We ran DFT (r2SCAN) on monoclinic In₅NAsPSb₂ (space group Pm, monoclinic) (remark: doubtful: it includes the strain energy of another functional's geometry) and found that its excess enthalpy over a mechanical mixture of R3m In₅NP₂Sb₂ and R3m In₅NAs₂Sb₂ is 0.538 meV atom⁻¹.